Simulation summary

Ru(0001) (clean) vs. a-HfO2 (6.7 OH nm⁻²), initial uptake of tetrakis(tert-butoxo)hafnium after the inhibitor butanal (100 Pa; a layer with a one-molecule gap in each cell wherever it stays), P_prec = 10 Pa by transition-state theory on rev-vdW-DF2//r²SCAN+rVV10 (no better than guessing on published processes) (remark: this method missed its lab check on sticking probabilities; first steps on ideal surfaces, not a film's selectivity; one patch of a glass that a learned potential made; this approach missed its lab check on selectivity; uptake on HfO2 is rough; uptake on Ru(0001) may be too high) => log10[uptake rate on Ru(0001) / uptake rate on HfO2] at 150 °C -8.5, log10[uptake rate on Ru(0001) / uptake rate on HfO2] at 250 °C -8.7, log10[uptake rate on Ru(0001) / uptake rate on HfO2] at 350 °C -8.6